r2SCAN gives Co8Pd [No. 139] a modulus of rigidity of 97 GPa and a Young's modulus of 250 GPa. r2SCAN+rVV10 gives Na3GdI3Br3 [Cm] (remark: the magnetic order is undecided) a net magnetic moment μ of 0.70 μ_B/atom. r2SCAN+rVV10 predicts that a neutral Se monovacancy in InSe [No. 164] (Se-rich regime) has a formation enthalpy of 2.69 eV. r2SCAN+U predicts that MnGa2O4 [No. 227] has a site magnetic moment (max.) of 4.05 Bohr magnetons, a magnetisation μ0M of 0.00 T and an E(lowest non-FM order) − E(FM) of -24 meV per magnetic atom. In the lab, MnGa2O4 (Fd-3m) shows an ordered moment of 3.6 μB (cubic, for Mn, 4.2 K).